Ba$_2$CuGeSi$_2$ (space group Fmmm, No. 69), neutral V$_{\mathrm{Si}}$, 24-atom cell / r²SCAN+SOC / density of states within about 0.4 eV of the Fermi level: 0.403 states/eV per atom
Mg$_5$Sc$_4$ (space group I4/mmm, No. 139), In$_{\mathrm{Mg}}$ (next to 8 Mg and 4 Sc), 5% In / GGA-PBEsol / density of states within about 0.4 eV of the Fermi level: 0.992 states/eV per atom
Ti$_2$Zn$_5$Sn (space group Pbam, No. 55), Ag$_{\mathrm{Zn}}$ (site 3 of 3), 1 in 20 / LDA / density of states within about 0.4 eV of the Fermi level: 0.467 states/eV per atom
LuFe$_4$Al$_8$ (space group I4/mmm, No. 139), neutral C$_{\mathrm{i}}$, 26-atom cell / HSE / density of states within about 0.4 eV of the Fermi level: 0.310 states/eV per atom / spin polarisation near the Fermi level: -22.21 % / net spin moment of the cell: 15.93 μB / largest spin moment on one atom: 2.514 μB
CoNi2Ga6 (space group P-3m1), Li substituting for Ni, 1 in 8 / r²SCAN / density of states within about 0.4 eV of the Fermi level: 0.487 states/eV per atom
Hf$_5$C$_4$N (space group C2/m, No. 12), Ti$_{\mathrm{Hf}}$ (site 1 of 3), 1 in 15 / HSE / density of states within about 0.4 eV of the Fermi level: 0.122 states/eV per atom
Si$_2$C (disilicon carbide) (space group I$\bar{4}$m2, No. 119) / GFN1-xTB (tight binding) / density of states within about 0.4 eV of the Fermi level: 0.083 states/eV per atom
FeCoAl$_2$ (space group P4/mmm, No. 123), neutral V$_{\mathrm{Al}}$, under +2.25% of biaxial strain in the (001) plane, 32-atom cell / r²SCAN / density of states within about 0.4 eV of the Fermi level: 0.498 states/eV per atom / spin polarisation near the Fermi level: -25.80 % / net spin moment of the cell: 6.569 μB / largest spin moment on one atom: 2.339 μB
VIr$_3$ (space group Pm$\bar{3}$m, No. 221), Cd$_{\mathrm{V}}$, 1 in 8 / GGA-PBEsol / density of states within about 0.4 eV of the Fermi level: 0.652 states/eV per atom
MnFe4Co2 (space group Fmm2) / r²SCAN / density of states within about 0.4 eV of the Fermi level: 0.673 states/eV per atom / spin polarisation near the Fermi level: 2.42 % / largest spin moment on one atom: 2.864 μB
half-Heusler ZrRuSb, Si$_{\mathrm{Sb}}$, 1 in 8 / HSE / density of states within about 0.4 eV of the Fermi level: 0.957 states/eV per atom
LaCu10In (space group Pmmm), Pt substituting for Cu (site 3 of 5), 1 in 20 / vdW-DF2 / density of states within about 0.4 eV of the Fermi level: 0.413 states/eV per atom
Ni5Ga6 (space group C2/m) / GAM / density of states within about 0.4 eV of the Fermi level: 0.415 states/eV per atom
Pd3S4 (space group Fd-3m), neutral S-on-Pd antisite (6-fold site), 56-atom cell / rMS-RPBEl / density of states within about 0.4 eV of the Fermi level: 0.429 states/eV per atom
VPd$_2$Au$_2$ (space group I4/mmm, No. 139) / HSEsol / density of states within about 0.4 eV of the Fermi level: 0.576 states/eV per atom
Ni$_5$Cu$_7$ (space group P3m1, No. 156) / BEEF-vdW / density of states within about 0.4 eV of the Fermi level: 0.888 states/eV per atom / spin polarisation near the Fermi level: -38.05 % / largest spin moment on one atom: 0.463 μB
CuAl$_6$ (space group I4/mmm, No. 139), Co$_{\mathrm{Cu}}$, 1 in 5 / GGA-PBEsol / density of states within about 0.4 eV of the Fermi level: 0.343 states/eV per atom
MgHf2In3 (space group P4/mmm) / LAK / density of states within about 0.4 eV of the Fermi level: 0.444 states/eV per atom
Sc5Ga2Te (space group Fmmm) / HSE / density of states within about 0.4 eV of the Fermi level: 0.742 states/eV per atom
V3Mn4Si (space group R-3m) / SOGGA / density of states within about 0.4 eV of the Fermi level: 0.633 states/eV per atom / spin polarisation near the Fermi level: -26.41 % / largest spin moment on one atom: 0.540 μB
Ti$_3$Ni (space group Pm$\bar{3}$n, No. 223) / vdW-DF3-opt2 / density of states within about 0.4 eV of the Fermi level: 1.347 states/eV per atom
Mn$_2$PtNi$_3$ (space group P2/m, No. 10) / optPBE-vdW / density of states within about 0.4 eV of the Fermi level: 1.005 states/eV per atom / spin polarisation near the Fermi level: 27.30 % / largest spin moment on one atom: 3.390 μB
Ir2ZnGa (space group Fm-3m) / MS-B86bl (remark: doubtful) / density of states within about 0.4 eV of the Fermi level: 0.328 states/eV per atom
D03 Fe$_3$Ga, Si$_{\mathrm{Fe}}$ (next to 8 Fe), 8.33% Si / GGA-PBEsol / density of states within about 0.4 eV of the Fermi level: 1.086 states/eV per atom / spin polarisation near the Fermi level: -16.16 % / net spin moment of the cell: 18.27 μB / largest spin moment on one atom: 2.507 μB